Simulation summary

Task: estimate the PBEsol on r2SCAN geometries result for Al migration by the vacancy mechanism in CoSi2 (Fm-3m) (on Si's site, paired with a vacancy of Si) (remark: not checked against measurements; a structure wasn't relaxed in its final electronic state; a saddle isn't fully relaxed; an upper bound; activation energies built on it missed their lab check).
Answer: E_m (3D) 1.77 eV and energy of the highest solute–vacancy exchange transition state above the lowest-energy solute–vacancy pair 1.28 eV

Task: estimate the GGA-PBEsol result for K migration by the interstitial mechanism in wurtzite AlN (P63mc) (path: the lowest for long-range travel within one plane, charge +1) (remark: depends on the cell's size; not checked against measurements).
Answer: migration barrier 1.06 eV

Task: estimate the PBEsol on r2SCAN geometries result for Zn migration by the interstitial mechanism in TaSi2 (P6222) (remark: not checked against measurements).
Answer: activation energy for migration in the [100] direction 0.80 eV, E_m (3D) 1.49 eV and transition-state solution energy of Zn, highest saddle, vs. elemental bulk Zn 4.74 eV

Task: estimate the r²SCAN result for tantalum diffusing interstitially in HfN (hafnium mononitride) (Fm-3m) (remark: not checked against measurements).
Answer: E_m (3D) 1.82 eV and transition-state solution energy of Ta, highest saddle, vs. elemental bulk Ta 13.45 eV